Computed values

formula, space group, method, ρλ along the worst axis [×10⁻¹⁶ Ω m²]
VCoTe4, "P2/m, monoclinic", r2SCAN+rVV10, 63.7
ZnPt4Rh5, "Pmmm, orthorhombic", r2SCAN meta-GGA, 9.50